Q: What does hybrid DFT (HSE06) give for monoclinic Cs$_{3}$Pb$_{2}$F$_{7}$ [C2/c]?
A: The computed band gap E$_{g}$ is 4.71 eV.

Q: What does r²SCAN+rVV10 give for tetragonal AcSbTe$_{3}$S [P4/nmm]?
A: The solar absorptance α$_{s}$ (flat surface) is 30 %, the plasmonic FOM (−Re ε/Im ε) at 633 nm is 1.76 and the reflectance at 633 nm is 72 %.

Q: What does DFT (r2SCAN) give for TaBi2 [C2/m]?
A: The ΔE$_{f}$ is 0.21 eV atom⁻¹.

Q: What does r²SCAN+rVV10, from the optical spectrum give for trigonal InTe$_{2}$ [P$\bar{3}$m1]?
A: The plasma frequency of the Drude term is 5.69 eV.

Q: What does DFT (r2SCAN) give for orthorhombic Ba$_{4}$Pd$_{3}$Si$_{5}$ [Pmm2]?
A: The rms Fermi velocity is 2.71 10⁵ m/s.

Q: What does r²SCAN+rVV10 give for tetragonal Ba$_{2}$ReO$_{5}$(CN) [P4mm]?
A: The computed minimum direct band gap is 2.48 eV.

Task: estimate the DFT (PBEsol) result for trigonal Pt$_{3}$C$_{2}$O$_{2}$ [P$\bar{3}$1m] (wavelength: 1064, thickness: 10).
Answer: CIELAB b* 2, C* 4, solar absorptance α$_{s}$ (flat surface) 49 %, daylight transmittance at a film thickness of 10 nm 48 %, energy width of the hyperbolic regime 1.28 eV and variation of reflectance R with polarisation at 1064 nm 48 points

Q: What does hybrid DFT (HSE06) give for monoclinic BaBeB$_{2}$O$_{5}$ [C2]?
A: The computed minimum direct band gap is 7.16 eV.

Task: estimate the r²SCAN+rVV10 result for monoclinic Y$_{3}$RhSi$_{3}$ [C2/m].
Answer: charge-current spin polarization P$_{j}$ (majority spin positive) 0.0 %, rms Fermi velocity 2.72 10⁵ m/s, lowest plasma frequency ω$_{p}$ along any direction 1.91 eV, ρλ product 28.6 10⁻¹⁶ Ω m², resistivity–mean free path product along the most favorable axis 21.9 10⁻¹⁶ Ω m² and ρλ along the worst axis 38.1 10⁻¹⁶ Ω m²

Q: What does r²SCAN+rVV10, from the optical spectrum give for tetragonal PbThTe [I4/mmm] (wavelength: 1550, thickness: 10)?
A: The plasma frequency of the Drude term is 4.32 eV.

Task: estimate the the Wannier-Mott model (on r²SCAN's masses and permittivity) result for orthorhombic Li$_{5}$SbS$_{4}$ [Cmc2$_{1}$].
Answer: exciton Bohr radius (Wannier-Mott model) 15.9 Å and Wannier–Mott exciton Rydberg energy Ry* 0.086 eV

Q: What does DFT (r2SCAN) give for monoclinic Ag$_{5}$Ba$_{2}$YS$_{6}$ [C2/m]?
A: The calculated density is 5.58 g/cm³, the formation energy with respect to competing phases is -16 meV per atom and the cohesive energy per atom is 4.12 eV atom⁻¹.

Task: estimate the DFT (r2SCAN) result for tetragonal Cs$_{2}$CaSnO$_{4}$ [I$\bar{4}$].
Answer: magnetic moment 0.00 μ_B/atom

Task: estimate the DFT (PBEsol) result for hexagonal Sr$_{7}$NiGe [P$\bar{6}$m2] (wavelength: 633, thickness: 10).
Answer: CIELAB b* 8, C* 8, solar absorptance α$_{s}$ (flat surface) 36 %, daylight transmittance at a film thickness of 10 nm 54 %, energy width of the hyperbolic regime 0.00 eV and variation of reflectance R with polarisation at 633 nm 7 points

Q: What does r²SCAN, for the best-conducting or the mean polarisation give for tetragonal YNi$_{2}$P$_{2}$ [I4/mmm] (remark: above a zero of ε1 at 0.63 eV that is too damped to count)?
A: The energy of the first plasmon for the polarisation of highest conductivity or averaged over polarisations is 18.47 eV.

Task: estimate the DFT (r2SCAN) result for trigonal SmSiBO$_{5}$ [P3$_{1}$].
Answer: cell volume per atom 10.9 Å³ per atom

Q: What does DFT (r2SCAN) give for orthorhombic Sc$_{6}$Pb$_{5}$ [Ibam]?
A: The ΔE$_{f}$ is -0.57 eV atom⁻¹.

Task: estimate the DFT (r2SCAN) result for cubic PdIn$_{2}$ [Fm$\bar{3}$m].
Answer: r2SCAN electron-phonon resistivity at room temperature in the lowest-resistivity direction 5.95 μΩ-cm, resistivity anisotropy ρ$_{max}$/ρ$_{min}$ (r2SCAN) 1, phonon contribution to the resistivity at 77 K (Ziman formula, r2SCAN meta-GGA) 1.19 μΩ-cm, temperature coefficient of resistivity (TCR) due to electron-phonon scattering at room temperature, calculated with r2SCAN 0.35 % per K, Drude relaxation time at room temperature (r2SCAN) 12.3 fs and ħω_p (r²SCAN) 8.20 eV

Task: estimate the DFT (r2SCAN) result for cubic YPt [Pm$\bar{3}$m].
Answer: ΔE$_{f}$ -1.29 eV atom⁻¹
When YPt (phase not stated) is measured, the formation enthalpy is -208 kJ/mol (298 K, high temperature calorimetry).

Q: What does vdW-DF-cx give for rhombohedral SrAg$_{4}$Sb$_{2}$ [R$\bar{3}$m]?
A: The calculated density is 8.01 g/cm³, the formation energy with respect to competing phases is 19 meV per atom and the Fermi-level density of states is 0.17 per eV per atom.

Task: estimate the a calculation of effective masses (r²SCAN on HSE06's structure, without spin-orbit coupling) result for orthorhombic Sr$_{2}$NbO$_{3}$N [Immm] (remark: or more).
Answer: largest principal value of the conduction-band effective mass tensor 50 m₀

Q: What does DFT (PBEsol) give for epsilon-titanium monoxide?
A: The phonon contribution to the resistivity at room temperature along the best-conducting axis is 23.67 μΩ-cm, the ratio of the resistivity along the least conductive direction to that along the most conductive is 1.00 and the electrical resistivity of a square nanowire 8 nm wide at room temperature is 56.3 μΩ-cm.

Q: What does DFT (r2SCAN) give for LiBa4B3N6 [R3m]?
A: The computed band gap E$_{g}$ is 2.62 eV.

Task: estimate the hybrid DFT (HSE06) result for cubic NaIn$_{2}$AlF$_{6}$ [Fm$\bar{3}$m].
Answer: computed minimum direct band gap 4.08 eV